DFT results

Task: estimate the DFT-PBEsol result for the (010) surface of MoRu3Ni2 (Amm2) (8.0 Å slab).
Answer: average nearest-neighbor distance ⟨dNN⟩ 2.486 Å, vertical distance between the film's topmost and bottommost nuclei 6.500 Å and shortest nearest-neighbor distance 2.389 Å

Q: What does DFT-r2SCAN give for the (11-20) surface of Sr6Rh2Ag (P-31m) (3.7 Å film)?
A: The average nearest-neighbor distance ⟨dNN⟩ is 2.808 Å, the vertical distance between the film's topmost and bottommost nuclei is 1.944 Å and the shortest nearest-neighbor distance is 2.716 Å.

Task: estimate the DFT-PBEsol result for the (110) surface of RuFeAl2 (Fm-3m) (4.1 Å slab).
Answer: average nearest-neighbor distance ⟨dNN⟩ 2.576 Å, vertical distance between the film's topmost and bottommost nuclei 2.651 Å and shortest nearest-neighbor distance 2.569 Å

Task: estimate the DFT-r2SCAN result for the (100) surface of Cd2SeTe (P4/nmm) (8.3 Å slab).
Answer: average nearest-neighbor distance ⟨dNN⟩ 2.644 Å, vertical distance between the film's topmost and bottommost nuclei 8.235 Å and shortest nearest-neighbor distance 2.579 Å

Q: What does DFT-PBEsol give for the (100) surface of NbCrTe5 (P21/m) (8.8 Å slab)?
A: The average nearest-neighbor distance ⟨dNN⟩ is 2.660 Å, the vertical distance between the film's topmost and bottommost nuclei is 6.767 Å and the shortest nearest-neighbor distance is 2.563 Å.

Task: estimate the DFT-HSE06 result for the (100) surface of Cs2UO4 (I4/mmm) (6.5 Å slab).
Answer: average nearest-neighbor distance ⟨dNN⟩ 2.280 Å, vertical distance between the film's topmost and bottommost nuclei 4.464 Å and shortest nearest-neighbor distance 1.833 Å

Task: estimate the DFT-r2SCAN result for the (100) surface of IrCuB (Fdd2) (8.6 Å film).
Answer: average nearest-neighbor distance ⟨dNN⟩ 2.076 Å, vertical distance between the film's topmost and bottommost nuclei 7.232 Å and shortest nearest-neighbor distance 1.979 Å

Task: estimate the DFT-r2SCAN result for the (0001) surface of SnNi2Se3 (P-3m1) (15.2 Å slab).
Answer: average nearest-neighbor distance ⟨dNN⟩ 2.423 Å, vertical distance between the film's topmost and bottommost nuclei 13.40 Å and shortest nearest-neighbor distance 2.360 Å

Task: estimate the HSE06+D3 result for a 2D sheet of PtSSe (Cm) (number of layers: 2).
Answer: average nearest-neighbor distance ⟨dNN⟩ 2.408 Å, separation of the outermost nuclei along the surface normal 8.222 Å and average interlayer distance d 5.398 Å

Task: estimate the DFT-r2SCAN result for the (11-20) surface of MgAcReO6 (P312) (10.5 Å film).
Answer: average nearest-neighbor distance ⟨dNN⟩ 1.916 Å, vertical distance between the film's topmost and bottommost nuclei 11.06 Å and shortest nearest-neighbor distance 1.714 Å

Task: estimate the DFT-HSE06 result for the (010) surface of KAuSe (Cmcm) (12.2 Å film).
Answer: average nearest-neighbor distance ⟨dNN⟩ 2.728 Å, vertical distance between the film's topmost and bottommost nuclei 11.60 Å and shortest nearest-neighbor distance 2.424 Å

Task: estimate the DFT-r2SCAN result for the (010) surface of HfTaNiSi2 (C2/m) (5.7 Å slab).
Answer: average nearest-neighbor distance ⟨dNN⟩ 2.411 Å, vertical distance between the film's topmost and bottommost nuclei 4.296 Å and shortest nearest-neighbor distance 2.157 Å

Q: What does DFT-r2SCAN give for the (10-10) surface of Ru2RhAl3 (P-3m1) (10.9 Å slab)?
A: The average nearest-neighbor distance ⟨dNN⟩ is 2.532 Å, the vertical distance between the film's topmost and bottommost nuclei is 9.616 Å and the shortest nearest-neighbor distance is 2.483 Å.

Q: What does DFT-HSE06 give for the (11-20) surface of In3AlSb4 (P3m1) (4.5 Å slab)?
A: The average nearest-neighbor distance ⟨dNN⟩ is 2.724 Å, the vertical distance between the film's topmost and bottommost nuclei is 2.981 Å and the shortest nearest-neighbor distance is 2.624 Å.

Task: estimate the DFT-r2SCAN result for the (010) surface of FrZnI3 (Cmc21) (7.4 Å slab).
Answer: average nearest-neighbor distance ⟨dNN⟩ 2.894 Å, vertical distance between the film's topmost and bottommost nuclei 4.149 Å and shortest nearest-neighbor distance 2.581 Å

Task: estimate the DFT-r2SCAN result for the (100) surface of ScNi2B2C (I4/mmm) (6.7 Å slab).
Answer: average nearest-neighbor distance ⟨dNN⟩ 1.791 Å, vertical distance between the film's topmost and bottommost nuclei 5.168 Å and shortest nearest-neighbor distance 1.447 Å

Task: estimate the DFT-r2SCAN result for the (010) surface of HfTa2MoC4 (C2/m) (6.3 Å slab).
Answer: average nearest-neighbor distance ⟨dNN⟩ 2.087 Å, vertical distance between the film's topmost and bottommost nuclei 4.739 Å and shortest nearest-neighbor distance 2.025 Å

Task: estimate the DFT-r2SCAN result for the (010) surface of Sr2AuIn3 (Cm) (9.7 Å slab).
Answer: average nearest-neighbor distance ⟨dNN⟩ 3.016 Å, vertical distance between the film's topmost and bottommost nuclei 7.996 Å and shortest nearest-neighbor distance 2.801 Å

Task: estimate the DFT-HSE06 result for the (100) surface of Zn2SnGeAs4 (I-4) (8.6 Å slab).
Answer: average nearest-neighbor distance ⟨dNN⟩ 2.449 Å, vertical distance between the film's topmost and bottommost nuclei 8.829 Å and shortest nearest-neighbor distance 2.341 Å

Q: What does DFT-r2SCAN give for the (110) surface of Mg5Rh4Pd (P4/mmm) (6.6 Å slab)?
A: The average nearest-neighbor distance ⟨dNN⟩ is 2.636 Å, the vertical distance between the film's topmost and bottommost nuclei is 4.513 Å and the shortest nearest-neighbor distance is 2.586 Å.

Q: What does DFT-r2SCAN give for the (100) surface of RuCu5 (C2/m) (15.4 Å film)?
A: The average nearest-neighbor distance ⟨dNN⟩ is 2.488 Å, the vertical distance between the film's topmost and bottommost nuclei is 13.95 Å and the shortest nearest-neighbor distance is 2.456 Å.

Task: estimate the DFT-PBEsol result for the (010) surface of Mn2PAs (Pmn21) (10.6 Å slab).
Answer: average nearest-neighbor distance ⟨dNN⟩ 2.312 Å, vertical distance between the film's topmost and bottommost nuclei 10.18 Å and shortest nearest-neighbor distance 2.245 Å

Q: What does DFT-r2SCAN give for the (0001) surface of Mg3Zr4 (P63/m) (9.9 Å slab)?
A: The average nearest-neighbor distance ⟨dNN⟩ is 3.026 Å, the vertical distance between the film's topmost and bottommost nuclei is 7.774 Å and the shortest nearest-neighbor distance is 2.966 Å.

Q: What does DFT-PBEsol give for a (110)-cut slab of HfTiMoNi (~9 Å thick, outermost Ni replaced by Co)?
A: The average nearest-neighbor distance ⟨dNN⟩ is 2.564 Å, the separation of the outermost nuclei along the surface normal is 6.715 Å and the nearest-neighbor distance between a substituted site and the rest of the film is 2.438 Å.